Computed values

Task: estimate the transition-state theory on ωB97M-V//r2SCAN+rVV10 result for butanethiol adsorbed on hydroxylated m-HfO2(-111) (2.3 terminal OH/nm², 2.3 bridging OH/nm²) (slab cell with a surface area of 1.31 nm²) (remark: not checked against measurements).
Answer: Ea(molecular desorption, 250 °C) in the Arrhenius rate law 1.17 eV, log10 of the molecular desorption rate constant in s⁻¹ at 150 °C 4.1, log10 of the molecular desorption rate constant in s⁻¹ at 250 °C 6.8, log10 of the molecular desorption rate constant in s⁻¹ at 350 °C 8.5 and log10 of the molecular desorption rate constant in s⁻¹ at 450 °C 9.8